DFT results

| formula | space group | case | method | distance between Ru and its nearest neighbor Se in the +2 charge state [angstrom] | Ru dopant offset from the lattice site at q = +2 [angstrom] | distance between Ru and its nearest neighbor Se in the +1 charge state [angstrom] | Ru dopant offset from the lattice site at q = +1 [angstrom] | distance between Ru and its nearest neighbor Se in the 0 charge state [angstrom] | Ru dopant offset from the lattice site at q = 0 [angstrom] |
|---|---|---|---|---|---|---|---|---|---|
| ordered Mg0.5Zn0.5Se | P-4m2, #115 | Ru substituting for Mg (Ru_{Mg}), atomically ordered alloy | DD-RSH-CAM | 2.35 | 0.01 | 2.51 | 0.02 | 2.56 | 0.00 |